First-principles data

B1 TiC, Pd_Ti center, 1 in 16 by r²SCAN => substitution energy E_sub 5.14 eV
trigonal PtCu4Ga (P-3m1), (11-20) surface, 6.2 Å film by GGA-PBEsol => electronic density of states near the Fermi level (within about 0.2 eV) 0.376 states/eV per atom
orthorhombic GeS2 (Fdd2), (010) surface, 20.7 Å film by vdW-DF3-opt2 => ionisation energy 6.37 eV
tetragonal Mg3ScNi4 (P4/mmm), (110) surface, 6.5 Å film by BLYP => electronic density of states near the Fermi level (within about 0.2 eV) 0.596 states/eV per atom
tetragonal RuRh2Pt (P4mm), (110) surface, 3.8 Å film by r²SCAN => electronic density of states near the Fermi level (within about 0.2 eV) 1.771 states/eV per atom
rhombohedral Zn2STe (R3m) by SCAN => calculated band gap E_g 0.67 eV [experiment: ZnS0.5Te0.5 (alloy): band gap 2.36 eV]
Ti8Nb (I4/mmm), (001) surface, 8.0 Å film by GGA-PBEsol => work function φ 4.16 eV
tetragonal BaSrW2O8 (I-4) by G0W0+BSE => electron–hole binding energy of the lowest direct excitonic state 1.974 eV, lowest dipole-allowed exciton energy 5.685 eV, refractive index n at 589 nm with electron-hole interaction 1.862
antifluorite Li2O, (311) surface, 18.0 Å film by mBEEF (remark: doubtful: it includes the strain energy of another functional's geometry) => surface formation energy 1.53 J/m²
CoNi4Si10 (C2/m), Sb substituting for Si (site 1 of 5), 1 in 30 by LDA (remark: doubtful: it includes the strain energy of another functional's geometry) => substitution energy E_sub 2.17 eV
W3Mo2S7Se3 (Cm), sheet, 1 layer by r2SCAN+D3(BJ) => average nearest-neighbor distance 2.426 Å, thickness excluding van der Waals radii 3.369 Å, unit cell dimension a 3.210 Å, unit cell dimension b 27.78 Å
tetragonal NbRhPtCu (I-4m2), Fe_Rh center, 1 in 8 by r2SCAN+rVV10 => substitution energy E_sub 1.30 eV